Simulation summary

According to PBEsol, Sc<sub>3</sub>In<sub>2</sub>Al<sub>2</sub>N<sub>7</sub> (R-3m, rhombohedral) (-1% biaxial strain parallel to (0001)) has an energy difference ΔE with respect to the unstrained lattice of 3.390 meV/atom and an average in-plane normal stress (+ tensile, − compressive) of -5.148 GPa.

According to r2SCAN, SiC (C2/m, monoclinic) ([100] axis strained uniaxially by -3.6%) has an energy difference ΔE with respect to the unstrained lattice of 19.27 meV/atom and a uniaxial normal stress (compression negative) of -15.92 GPa.